First-principles data

RhLa (Cmcm) was studied in r²SCAN0, where its mean atomic volume equals 23.5 Å3/atom.